Crystal  Space group  Case  Theory  Remark  Result
bare copper(111) versus amorphous HfO2, OH coverage 6.7 nm⁻²  -  initial uptake of HfI4 after the inhibitor 3-hexyne (100 Pa; a layer with a one-molecule gap in each cell wherever it stays), at 10 Pa precursor  transition-state theory on r2SCAN+rVV10 (no better than guessing on published processes)  this method missed its lab check on sticking probabilities; first steps on ideal surfaces, not a film's selectivity; one patch of a glass that a learned potential made; this approach missed its lab check on selectivity; uptake on Cu(111) may be too high; uptake on HfO2 may be too high  lg of the substrate-to-substrate uptake rate ratio, Cu(111) divided by HfO2, T = 250 °C 0.0; lg of the substrate-to-substrate uptake rate ratio, Cu(111) divided by HfO2, T = 350 °C 0.0
reaction WH2Cp2* + H* → WHCp2* + H2* on W(110)  -  -  harmonic transition-state theory on optB88-vdW//rev-vdW-DF2  the same calculation in rev-vdW-DF2 missed its lab check on barriers; the barrier may be far too high, as the path may not begin at the reactant's lowest pose  log10 of the forward rate constant in s⁻¹ at 200 °C, per site at unit coverages -42.5; log10 of the forward rate constant in s⁻¹ at 300 °C, per site at unit coverages -32.4; log10 of the forward rate constant in s⁻¹ at 400 °C, per site at unit coverages -25.2; lg(k_rev/s⁻¹) at 300 °C, site-normalised, unit coverages -25.9
free pair of neutral rubidium and yttrium atoms  -  state: lowest found, energy reference: free atoms  scalar-relativistic CCSD(T)  not checked against measurements  two-body interaction energy at 1.6 Å separation 25.00 eV; two-body interaction energy at 1.8 Å separation 13.13 eV; two-body interaction energy at 2 Å separation 6.912 eV; two-body interaction energy at 2.2 Å separation 3.694 eV; two-body interaction energy at 2.4 Å separation 2.040 eV; two-body interaction energy at 2.6 Å separation 1.150 eV
MoO2F* on Mo(110)  -  -  detailed balance with unit sticking on RPBE//rev-vdW-DF2  the same calculation in rev-vdW-DF2 missed its lab check on binding energies  log10 k_des(200 °C) in s⁻¹ -21.9; log10 k_des(300 °C) in s⁻¹ -14.9; log10 k_des(400 °C) in s⁻¹ -10.1
gaseous Zr(MeCp)2Me  -  name: methylbis(methylcyclopentadienyl)zirconium  binary-encounter-Bethe (BEB) theory on Hartree-Fock orbitals with an ωB97M-V threshold  not checked against measurements; Hartree-Fock's electronic state may differ from DFT's  8 eV total electron ionisation (EI) cross-section 0.641 Å²; 10 eV total electron ionisation (EI) cross-section 1.91 Å²; 12 eV total electron ionisation (EI) cross-section 4.02 Å²; 15 eV total electron ionisation (EI) cross-section 7.30 Å²; 20 eV total electron ionisation (EI) cross-section 14.5 Å²; 30 eV total electron ionisation (EI) cross-section 25.0 Å²
α-quartz GeO2  P3121  N_O, charge 0, spin 1/2, about C1 symmetry, nucleus: O with 2 Ge at 1.74 to 1.75 Å, 3.29 Å from the atom with the most spin  PBEsol on HSE06 geometries  -  Fermi contact hyperfine coupling a_iso of ¹⁷O -3.02 MHz; anisotropic ¹⁷O hyperfine coupling constant b (A∥ = a + 2b) -1.27 MHz; nuclear quadrupole coupling constant of ¹⁷O -7.29 MHz; N↑ − N↓ in the atom's Voronoi cell 0.008 electrons
C_Se in free-standing monolayer Janus 2H-WSSe  -  -  HSE06  not checked against measurements  formation energy when neutral (from graphite and solid Se) 3.26 eV
gaseous CdBr2  -  name: cadmium dibromide  ωB97X-D3(BJ)  -  vibrational wavenumber in the harmonic approximation (mode 1 out of 4, lowest first) 65 cm⁻¹; vibrational wavenumber in the harmonic approximation (mode 2 out of 4, lowest first) 65 cm⁻¹; vibrational wavenumber in the harmonic approximation (mode 3 out of 4, lowest first) 214 cm⁻¹; vibrational wavenumber in the harmonic approximation (mode 4 out of 4, lowest first) 332 cm⁻¹
reaction Si3H8* → SiH3SiH2* + SiH3* on Si-terminated C54-TiSi2(111) precovered with 10.3 Cl per nm²  -  1.36 nm² surface supercell  RPBE//rev-vdW-DF2  the surface itself rearranges; the layer rearranges into a lower form than its reference; an adsorbed state may be short-lived; it may split as it lands; the layer has a lower arrangement that the search missed; the saddle has no imaginary mode on a rigid slab; counts from the reactant's rearranged layer; the top may be too high, as its layer is in a higher form than the reactant's; may include a further rebuilding of the surface; the reactant is unbound in this method, so this means little  activation energy (E_a) relative to the adsorbed reactant state 3.41 eV
gas-phase dissociative ionization e⁻ + GeH2(NMe2) → GeH2 + NMe2⁺ + 2 e⁻  -  -  PBE0-D3(BJ)//ωB97X-D3(BJ)  not checked against measurements; a ground state's spin is unsure; the ion is taken intact, though it has a lower isomer  thermodynamic threshold energy at 0 K 10.81 eV
gaseous GaMe3(AsH3)  -  name: (arsine)trimethylgallium  PBE0-D3(BJ)//ωB97X-D3(BJ)  not checked against measurements  IE_v 8.82 eV; AIE 7.89 eV
amorphous InGaZnO4 of low density (5.24 g/cm³)  -  O atom (bonded to 1 In, 1 Ga and 1 Zn; 3.97 Å from the defect) at interstitial H (charge -1; as a hydroxyl; nearest metals Ga at 2.3 Å, Zn at 2.6 Å, Ga at 2.7 Å, Ga at 3.0 Å and In at 3.6 Å)  r²SCAN  not checked against measurements; a learned potential made the glass; metals trap two of the electrons, and in HSE06 such forms are almost never as stable as charge +1; without the cell's charged background, about 0.2 eV higher per unit of positive charge; with the core hole its sign may differ  initial-state contribution to the O 1s binding energy shift from the average over O atoms in the defect-free film 0.12 eV; initial-state ΔBE(O 1s) vs. the same atom without the defect 0.12 eV
free pair of neutral potassium and cadmium atoms  -  state: lowest found, energy reference: free atoms  scalar-relativistic r2SCAN  not checked against measurements  two-body interaction energy at 1.2 Å separation 63.47 eV; two-body interaction energy at 1.3 Å separation 43.93 eV; two-body interaction energy at 1.4 Å separation 30.66 eV; two-body interaction energy at 1.5 Å separation 21.63 eV; two-body interaction energy at 1.6 Å separation 15.46 eV; two-body interaction energy at 1.8 Å separation 8.263 eV
gas-phase reaction SiMeF3 → SiMeF2 + F  -  -  a collision-limit estimate on PBE0-D3(BJ)  not checked against measurements  upper-bound log10 k(p→∞) at 200 °C, with k in s⁻¹ -54.6; upper-bound log10 k(p→∞) at 300 °C, with k in s⁻¹ -41.9; upper-bound log10 k(p→∞) at 400 °C, with k in s⁻¹ -33.0
ordered Hf0.5Zr0.5O2  P-1  Ti_Hf, atomically ordered alloy  DD-RSH-CAM  this charge state isn't settled  nearest-neighbor Ti-O distance (charge state -2) 2.15 angstrom; Ti displacement from the ideal lattice site, charge state -2 0.05 angstrom
BaIr2B2  I4/mmm  r2SCAN structure  HSE06 + Boltzmann transport with a constant mean free path  the same calculation in r2SCAN missed its lab check  apparent carrier concentration from the magnitude of the mean Hall coefficient at 295 K 1.59 ×10²² cm⁻³; Hall mobility μ_H at 295 K per nanometer of mean free path 1.21 cm2/V·s
t-phase ZrO2 (P42/nmc) with 3.12% Ca (cation-site basis) and 1.56% compensating O vacancies (O-site basis)  -  epitaxially strained to the (001) plane of the polar phase at -2% biaxial strain, in its own lowest-energy orientation, single Zr31CaO63 SQS  r2SCAN+rVV10  not checked against measurements  min(a_pc, b_pc, c_pc) 4.963 angstrom; pseudocubic lattice parameter b_pc, with a_pc ≤ b_pc ≤ c_pc 5.129 angstrom; longest pseudocubic axis 5.167 angstrom
an interstitial O2 molecule in amorphous In-Ga-Zn oxide (In:Ga:Zn = 3:1:1)  -  charge 0, as a triplet O2 molecule, with O bonded to no metal, and O bonded to no metal  r²SCAN  a learned potential made the glass  d(O–O) 1.206 angstrom; highest harmonic vibrational frequency of the defect atoms (host fixed) 1576 cm⁻¹; Bader charge averaged over those O atoms -0.04 e
NH2 adsorbed on the Ru(0001) surface with 1.9 preadsorbed acetylacetonate ligands per nm²  -  1.59 nm² cell, acac: acetylacetonate  rev-vdW-DF2  this method missed its lab check on clean surfaces; the clean surface's cell may differ in width  weakening of adsorption relative to the clean surface (positive if weaker) 0.02 eV
CH3N(CH)CH3* → CH3N(C)CH3* + H* on Rh(111)  -  -  harmonic transition-state theory on r2SCAN+rVV10//rev-vdW-DF2  the same calculation in rev-vdW-DF2 missed its lab check on barriers; the slab's lower magnetic state isn't used  log10 k_fwd (s⁻¹) at 200 °C 10.2; log10 k_fwd (s⁻¹) at 300 °C 10.9; log10 k_fwd (s⁻¹) at 400 °C 11.3; lg(k_rev/s⁻¹) at 300 °C, site-normalised, unit coverages 3.2
a-In-Ga-O (cation ratio In:Ga = 3:1)  -  O atom (bonded to 2 In and 1 Ga; 2.78 Å from the defect) at an O vacancy (charge +2; the missing O was bonded to 4 In; nearest metals In at 2.3 Å, In at 2.3 Å, In at 2.5 Å, In at 3.0 Å and In at 3.2 Å)  r²SCAN  such values missed their lab check; a learned potential made the glass; includes a lasting rearrangement of the glass  C_Q (e²qQ/h) of ¹⁷O 5.41 MHz; quadrupolar asymmetry parameter η_Q 0.28
fcc Cu Σ11 (113)[1-10] symmetric tilt grain boundary containing W solute  -  area per solute atom of 0.85 nm²  PBEsol  only its sign in r2SCAN was checked against measurements  effect of solute on work of separation, per solute atom, Rice-Wang (positive = cohesion-enhancing, negative = embrittling), ground-state solute site on either fracture surface -0.05 eV
an O vacancy with added H near the interface of amorphous Al2O3 on amorphous In3GaZn2O8  -  0.4 Å into the amorphous Al2O3 from interface 1  HSE06  one site in one model; shallow levels aren't counted; the passivant doesn't stay bonded at the defect; includes a wider rearrangement of the stack; its depth differs with its charge  only stable charge state within the gap of amorphous In3GaZn2O8 3 e
tetragonal (P42/nmc) Hf0.5Zr0.5O2 co-doped with Al on 6.25% and Si on 3.12% of the cation sites, with compensating vacancies on 1.56% of the O sites  -  stress-free, Zr15Hf14Al2SiO63 SQS supercell, one configuration  HSE06  not checked against measurements; the tetragonal cell is distorted, and is tetragonal only on average  average ion-clamped dielectric constant ε_∞ 4.40
ZnO  P63mc  F replacing O at the I_1 fault, (0001) plane,, defect charge of +1  r²SCAN  -  net atomic charge of F from Bader analysis, site nearest the fault plane -0.81 e; nearest-neighbor distance of F on the site nearest the fault plane 2.163 angstrom; Q_Bader(F), far from the fault -0.81 e; F nearest-neighbour distance far from the fault plane 2.163 angstrom
monoclinic HfO2  P21/c  Hf_i, q = +1, S = 1/2, approximately C1 symmetry  r2SCAN on HSE06 geometries  -  net spin magnetization summed over all Hf sites 0.71 electrons; net spin magnetization summed over all O sites 0.29 electrons
amorphous mixed oxide of indium, gallium and zinc in the atomic proportions 4:1:1  -  Zn atom (bonded to 5 O at 1.93 to 2.31 Å), quenched, defect-free, sample ID 1  r²SCAN  such values missed their lab check; a learned potential made the glass  nuclear quadrupole coupling constant C_Q of ⁶⁷Zn -20.3 MHz; quadrupolar asymmetry parameter η_Q 0.32
gas-phase PdOF fragmenting into PdF and atomic oxygen  -  -  CCSD(T)//ωB97X-D3(BJ)  not checked against measurements  bond dissociation energy at 0 K 2.89 eV
amorphous SiO2 surface with 4.1 OH groups per nm²  -  band of the bend of OH bonded to Si (mixed with the Si-O stretch of OH bonded to Si; motion of the slab's own bonds; the higher in wavenumber of 2 such; one mode per cell) at the reacting site after the step O-H* + O-SiMe2(NMe2)* → (O)2SiMe2* + HNMe2 (earlier: SiMe2(NMe2)2 binds at O-H and loses NMe2 as HNMe2), 1.5 nm² supercell  PBEsol  such values missed their lab check in r2SCAN+rVV10; one small patch, and a learned potential made the glass; the product may have lower forms  harmonic normal-mode frequency 1046 cm⁻¹
a free-standing (011) film of 7 cation layers cut from non-polar orthorhombic (Pbcn) ZrO2  -  indexed on a 5.0 × 5.6 × 5.2 Å cell, bare  one-shot HSE06 on r2SCAN+rVV10 orbitals and geometries  not checked against measurements; the Pbcn crystal isn't quite a minimum; the film left that phase as it relaxed, and what it became depends on the search  slab energy in excess of the bulk crystal divided by the total area of both surfaces 1.537 J m⁻²; energy above the bulk monoclinic (P21/c) polymorph 635.3 meV per cation
N2O on an otherwise clean Ta(110) surface  -  non-dissociative adsorption, θ = 0.81 nm⁻²  r2SCAN+rVV10  this method missed its lab check; at best metastable, as a reacted form is lower in r2SCAN+rVV10  adsorption energy (negative if bound) -4.00 eV
additional molybdenum atom in the amorphous Ga2O3 matrix  -  defect charge +3, E_F at mid-gap, mean over cells (lowest-energy site in each)  r2SCAN+rVV10 on r2SCAN geometries  not checked against measurements; a learned potential made the glass  solution energy referenced to bulk Mo -2.26 eV; E_sol vs. isolated Mo atom -8.25 eV